1. EuCs3P2S8 (P2_1): r²SCAN+rVV10 D(E_F) 0.38 per eV per atom